At the DFT-HSE06 level, orthorhombic MgSnPbTe₃ [Imm2, #44] shows a calculated lowest direct band-gap energy E_dir of 1.347 eV.
At the rev-vdW-DF2 level, CO2 [Pa-3] (+1.5% uniaxial strain along [110]) shows a calculated lowest direct band-gap energy E_dir of 6.603 eV.
At the evGW0@r2SCAN level, orthorhombic VSc₂AsO₈ [Amm2, #38] (+2.25% (001) biaxial strain, out-of-plane dimension fixed) shows a calculated lowest direct band-gap energy E_dir of 6.286 eV and a median ħω of optical transitions of 10.71 eV.
At the DFT-HSE06 level, hexagonal TiW₂Se₆ [P6̄m2, #187] (remark: doubtful: the gap is so narrow that the bands may be crossed or inverted) shows a calculated lowest direct band-gap energy E_dir of 1.315 eV.
In the lab, unstrained Cu2ZnSiS4 (wurtz-stannite, Pmn21) shows a smallest direct gap of 3.32 eV (300 K). At the DFT-PBEsol level, orthorhombic CZSiS (Cu₂ZnSiS₄) [Pmn2₁, #31] (uniaxially strained by +4.5% along [010], zero transverse strain) shows a calculated lowest direct band-gap energy E_dir of 1.175 eV.
At the r2SCANh level, monoclinic SrGe₅Te₆ [C2/m, #12] shows a calculated lowest direct band-gap energy E_dir of 1.230 eV.
According to DFT (LDA), rhombohedral PbNiH₆ [R3̄m, #166] has a calculated lowest direct band-gap energy E_dir of 2.273 eV.
Measurements on Bi2S3 (Pnma) find a smallest direct gap of 1.7 eV (electrodeposited film). At the M06 level, bismuthinite (bismuth sulphide) [Pnma, #62] ([001] axis strained uniaxially by -3%) shows a calculated lowest direct band-gap energy E_dir of 2.740 eV.